## diamond cubic Si (space group Fd-3m), interstitial Ir, charge 0, spin 1/2, about Cs symmetry, nucleus: Si with 4 Si at 2.33 to 2.52 Å and 1 Ir at 2.44 Å, 3.96 Å from the atom with the most spin, mean of 2 alike
PBEsol on HSE06 geometries results
Voronoi spin population of the atom: 0.026 electrons